| Compound | Functional | Remark | Bond dissociation energy at 0 K [eV] |
|---|---|---|---|
| reaction MoHF(g) → MoF(g) + H(g) | B2GP-PLYP-D3(BJ)//ωB97X-D3(BJ) | not checked against measurements | 2.52 |